Simulation summary

AcPt2Th (No. 166) by r2SCAN => mean Bader basin volume (Ac) 25.3 Å³, mean Bader basin volume (Th) 22.2 Å³, mean Bader basin volume (Pt) 32.0 Å³
CaNpO6Sr2 (No. 14) by r2SCAN => energy above hull 0.0 meV/atom, cohesive energy 6.01 eV/atom, density 6.05 g/cm³, formation energy with spin-orbit coupling -3.337 eV/atom